DFT results

| crystal | space group | system | functional | remark | result |
|---|---|---|---|---|---|
| Hf$_3$Zr$_3$PtSb$_2$ | P$\bar{6}$2m | - | vdW-DF-C09 | - | density of states within about 0.2 eV of the Fermi energy 0.641 states/eV per atom |
| GeRhF$_6$ | R$\bar{3}$ | - | r2SCAN meta-GGA | - | density of states within about 0.2 eV of the Fermi energy 0.454 states/eV per atom; spin polarization near the Fermi level 100 %; max. atomic spin moment m$_s$ 0.876 μB |
| NiSi | Pmmn | +1.12% shear strain between [001] and [010] | DFT-LDA | - | density of states within about 0.2 eV of the Fermi energy 0.279 states/eV per atom; average Fermi velocity 5.898 10⁵ m/s |
| V$_5$Se$_4$ | I4/m | +2.25% biaxial strain in the (001) plane | DFT (PBEsol) | doubtful: the average over energy may be far from the value at the Fermi level itself, and can even change the other way | density of states within about 0.2 eV of the Fermi energy 0.689 states/eV per atom |
| TiNb$_3$CN$_3$ | P3m1 | -0.8% biaxial strain in the (0001) plane | r2SCAN+rVV10 | - | density of states within about 0.2 eV of the Fermi energy 0.405 states/eV per atom |
| Pd2MnGa | Fm-3m | on the lattice of Co2MnGa | r2SCAN+SOC | - | density of states within about 0.2 eV of the Fermi energy 0.384 states/eV per atom; max. atomic spin moment m$_s$ 3.679 μB; magnitude of the largest atomic orbital magnetic moment 0.010 μB |
| orthorhombic NiGe | - | -1.5% uniaxial strain along [001] | DFT (PBEsol) | - | density of states within about 0.2 eV of the Fermi energy 0.266 states/eV per atom; energy difference ΔE with respect to the unstrained lattice 1.336 meV per atom; uniaxial stress σ (positive in tension) -1.996 GPa |
| AuMnO$_2$ | R$\bar{3}$m | on the lattice of AuCoO2 | r2SCAN meta-GGA | - | density of states within about 0.2 eV of the Fermi energy 0.518 states/eV per atom; average Fermi velocity 2.272 10⁵ m/s; spin polarization near the Fermi level 98.22 %; max. atomic spin moment m$_s$ 3.752 μB |